Simulation summary

HfZr2AlC4 in Pmmm, neutral Al-on-Hf antisite, 32-atom cell by GGA-PBEsol -> N(E) within ~0.4 eV of EF 0.411 states/eV per atom